Computed values

Compound & Space group & Method & Remark & ΔHf [eV/atom] \\
\hline
LuTaC2 & R-3m & PET-OMat-S (machine-learned potential) & - & -0.7 \\
TaPO5 & P4/nmm & HSE06 & - & -2.7 \\
Ruddlesden–Popper antiperovskite Li7O2Br3 & - & r2SCAN+D4 & - & -1.9 \\
Nb3Al5 & Fmm2 & PBEsol & - & -0.2 \\
NaCuC2 & P4/mmm & mBEEF & - & 0.2 \\
Li5PS & P4/mmm & rSCAN & - & -1.1 \\
La3NOSe2 & C2/m & r2SCAN+D3(BJ)-ATM & doubtful: it includes the strain energy of another functional's geometry & -2.6 \\
Al2BiSe & R-3m & r2SCAN & - & -0.1 \\
MgK2ZnH4F2 & I4/mmm & r2SCAN & - & -1.2 \\
Zr2AuB2 & Cmmm & PET-OMAD-S (machine-learned potential) & - & -0.8 \\
Zr2Ni2Sn & Cmmm & PBEsol & - & -0.6 \\
MgHfFe4 & F-43m & PET-OMat-S (machine-learned potential) & - & -0.2 \\
Mg2Pb3S5 & R-3m & optB86b-vdW & - & -1.0 \\
BaSnN2 & P4/nmm & SevenNet-0 (machine-learned potential) & - & -0.3 \\
Mn3Pb & P63/mmc & PBEsol & - & 0.4 \\
Ag3PdCu2Sn2 & Amm2 & PBEsol & - & -0.1 \\
GeSb4Se7 & P-3m1 & LDA & - & -0.3 \\
LaAuAlSi2 & I4mm & SCAN+rVV10 & - & -0.7 \\
Lu2Se3 & C2/m & HSE06 & doubtful: it includes the strain energy of another functional's geometry & -2.1 \\
TlInF2 & Imma & vdW-DF-cx & - & -1.8 \\
Y4ScAl5 & P4/mmm & HSE06 & - & -0.5 \\
MoRh & P2/m & PBEsol & - & -0.2 \\
NaLaLiInCl6 & R3 & PBEsol & - & -1.8 \\
Na3BiS4 & I-42m & r2SCAN & - & -0.8 \\